Crystal, Case, Method, Remark, Result
tetragonal (P42/nmc) HfO2 with Ca on 3.12% of the cation sites and compensating vacancies on 1.56% of the O sites, "clamped to the polar phase's (111) plane at +1% biaxial strain, in its own lowest orientation, one quasi-random Hf31CaO63 cell", DFT-r2SCAN, "not checked against measurements; the tetragonal cell is distorted, and is tetragonal only on average", theoretical bandgap (counting any defect levels) 4.84 eV
wz-GaN with a cation-site Gd concentration of 8.33%, "uniform switching path through layered-hexagonal, (0001) film, ε_biax = 0%, one quasirandom Ga₄₄Gd₄N₄₈ cell", HSE06 on r2SCAN+rVV10 geometries, 4f levels left out, theoretical bandgap (at the transition state) 3.05 eV
Pb-doped rutile TiO₂ with 1 Pb replacing Ti and 2 interstitial H per 8 formula units, "minimum-energy configuration among those examined, no residual stress, sp. gr. Cm", DD-PBE0 on r2SCAN+rVV10 geometries, not checked against measurements, theoretical bandgap 2.97 eV
"vacancy-compensated La-doped Pca2₁ HfO₂, La on 6.25% of cation sites and vacancies on 1.56% of O sites", "(111) film, -1% epitaxial strain, one Hf₃₀La₂O₆₃ SQS supercell", HSE06 on r2SCAN+rVV10 geometries, not checked against measurements, theoretical bandgap (counting any defect levels) 5.05 eV
monoclinic (P21/c) Hf0.5Zr0.5O2 with Ce on 6.25% of the cation sites, "clamped to the polar phase's (001) plane at -2% biaxial strain, in its own lowest orientation, one quasi-random Hf15Zr15Ce2O64 cell", r2SCAN+rVV10, not checked against measurements, theoretical bandgap (counting any defect levels) 2.66 eV
polar orthorhombic (Pca21) Hf0.5Zr0.5O2 with Ti on 18.8% of the cation sites, "stress-free, one quasi-random Hf13Zr13Ti6O64 cell", HSE06 on r2SCAN+rVV10 geometries, not checked against measurements, theoretical bandgap (counting any defect levels) 4.39 eV
wurtzite-structure AlN containing 12.5 at.% zinc and 12.5 at.% germanium relative to total cations, "fully relaxed, single Al₃₆Zn₆Ge₆N₄₈ SQS", r2SCAN+rVV10, the same calculation in HSE06 missed its lab check, theoretical bandgap (counting any defect levels) 2.49 eV
polar orthorhombic (Pca21) HfO2 with Sn on 6.25% of the cation sites, "(001) film at +2% biaxial strain, one quasi-random Hf30Sn2O64 cell", HSE06 on r2SCAN+rVV10 geometries, not checked against measurements, theoretical bandgap (counting any defect levels) 5.55 eV
polar orthorhombic (Pca21) HfO2 with Al on 3.12% of the cation sites and F on 1.56% of the anion sites, "stress-free, one quasi-random Hf31AlO63F cell", DFT-HSE06, not checked against measurements, theoretical bandgap (counting any defect levels) 6.13 eV
rutile-structured TiO₂ with Ti-site co-substitution of 1 Pb and 2 Ta per 8-f.u. supercell, "minimum-energy configuration among those examined, no residual stress, sp. gr. Cm", HSE06 on r2SCAN+rVV10 geometries, not checked against measurements, theoretical bandgap 2.71 eV
B1 MgO with 1 substitutional Be on the Mg sublattice per 16-formula-unit supercell, "monoclinic Cm-phase film, (111) orientation, biaxial strain of -2%", HSE06 on r2SCAN+rVV10 geometries, not checked against measurements, theoretical bandgap 6.75 eV
Er-doped zinc-blende AlN (50% of cations replaced), "fully relaxed, single Al₂₄Er₂₄N₄₈ SQS", HSE06 on r2SCAN+rVV10 geometries, this method missed its lab check; 4f levels left out, theoretical bandgap (counting any defect levels) 3.43 eV
"Hf₀.₅Zr₀.₅O₂:(Lu,Ta) in the polar Pca2₁ phase, on 6.25% and 6.25% of cation sites respectively", "fully relaxed, single Hf₁₄Zr₁₄Lu₂Ta₂O₆₄ SQS", DFT-HSE06, not checked against measurements, theoretical bandgap (counting any defect levels) 5.36 eV
"Pca2_1 ZrO₂:Nb with 12.5% Nb and 3.12% charge-compensating vacancies, both on the cation sublattice", "stress-free, one Zr₂₇Nb₄O₆₄ SQS, most favourable unconstrained ferroelectric reversal path identified in a cell of 32 f.u.", HSE06 on r2SCAN+rVV10 geometries, -, theoretical bandgap (at the transition state) 4.67 eV
"TiO₂/HfO₂ superlattice (rutile phase, (110) stacking)", "repeat unit of 3 + 1 cation layers, cell fully relaxed in Pm symmetry", DFT (LDA), not checked against measurements; the rutile cell can't hold a distortion that may lower it; its symmetry isn't settled, theoretical bandgap 2.04 eV
"vacancy-compensated Ca-doped Pca2₁ Hf₀.₅Zr₀.₅O₂, Ca on 6.25% of cation sites and vacancies on 3.12% of O sites", "fully relaxed, single Hf₁₅Zr₁₅Ca₂O₆₂ SQS", DFT-r2SCAN, not checked against measurements, theoretical bandgap (counting any defect levels) 4.03 eV